Calculated properties

anisotropic Eliashberg theory in r2SCAN predicts that Nb2N (No. 164) has a superconducting transition temperature from anisotropic Eliashberg theory with the r2SCAN functional of 3.5 K. In experiments on Nb2N (phase not stated), the superconducting temperature is 8.6 K. r2SCAN meta-GGA predicts that HfTi2AlN (No. 63) has a mean atomic volume of 14.8 A^3/atom.